DFT results

KAg2VO4 [I-42m], at 2.5 GPa
functional: DFT (PBEsol)
remark: doubtful
static dielectric constant κ: 15.0

WAl [No. 194]
functional: DFT (PBEsol)
DOS within ~0.2 eV of E_F: 0.586 states/eV per atom
mean Fermi velocity ⟨v_F⟩: 6.336 10⁵ m/s
free-carrier plasma energy averaged over all directions: 6.855 eV
unscreened plasma energy in the basal plane: 6.586 eV
ω_p ∥ c: 7.363 eV
ρ × λ (directional average): 7.359 10⁻¹⁶ Ω m²

NiIn2 [No. 123]
functional: r2SCAN meta-GGA
formation energy per atom: -0.14 eV per atom

HfPdTe4 [P-3m1]
functional: r2SCAN meta-GGA
V/N: 29.8 Å³/atom

kesterite Cu2ZnSnSe4 [I-4], -3% uniaxial strain along [001], other dimensions held
functional: r2SCAN meta-GGA
average nearest-neighbor distance: 2.415 Å
shortest Se–neighbor distance in the first coordination shell: 2.386 Å
maximum distance from Se to its first-shell neighbors: 2.565 Å

Al3NAs2 [No. 119], (001) biaxial strain, ε = +1.5%
functional: r2SCAN meta-GGA
wavenumber of the lowest-lying optical phonon at the Brillouin zone centre (negative if imaginary): 97.43 cm-1
average lattice thermal conductivity at room temperature: 19.86 W/(m K)
phonon thermal conductivity perpendicular to the c-axis at room temperature: 22.61 W/(m K)
direction-averaged lattice contribution to the thermal conductivity at room temperature with every element isotopically pure: 19.86 W/(m K)

Ti2ZnN [No. 166]
functional: r²SCAN+D3(BJ)-ATM
DOS within ~0.2 eV of E_F: 0.600 states/eV per atom
mean Fermi velocity ⟨v_F⟩: 3.098 10⁵ m/s

Hf2ZrVZn2Ga2 [No. 21]
functional: optB88-vdW
DOS within ~0.4 eV of E_F: 0.704 states/eV per atom

NiCu3In2 [No. 164], +2.4% biaxial (10-10) strain at constant perpendicular cell length
functional: DFT (PBEsol)
remark: without LO-TO splitting
ω_max(Γ): 188 cm-1

B5N2P2As [I-4m2], -3% uniaxial strain along [001], other dimensions held
functional: HSE06 hybrid DFT
average nearest-neighbor distance: 1.776 Å
shortest As–neighbor distance in the first coordination shell: 1.953 Å
maximum distance from As to its first-shell neighbors: 1.953 Å

NbWCr2 [No. 225], keeping the VWCr2 lattice
functional: DFT-LDA
DOS within ~0.2 eV of E_F: 0.593 states/eV per atom
mean Fermi velocity ⟨v_F⟩: 5.474 10⁵ m/s
highest spin moment of any atom: 0.000 Bohr magnetons

SrCd2H6 [No. 162]
functional: SCAN+rVV10
V/N: 13.9 Å³/atom

CaZnAsCl [No. 166]
functional: PET-OMAD-S+D3(BJ) (machine-learned potential)
formation energy per atom: -1.35 eV per atom

ZrTiPbN2 [Cmcm], on the lattice of ZrTiPbO2
functional: DFT-LDA
DOS within ~0.2 eV of E_F: 0.401 states/eV per atom

RbRhSe2 [No. 166]
functional: DFT (PBEsol)
elastic-constant Debye temperature T_D: 260.6 K

HfZr2S4Se2 [No. 8]
functional: r²SCAN+D3(BJ)
hole effective mass (harmonic mean over directions): 0.729 m_0
highest phonon frequency at q = 0 for the cell used in the calculation: 315.6 cm-1
mixing energy relative to Hf3S4Se2 and Zr3S4Se2 in the P31m structure: 0.361 meV atom⁻¹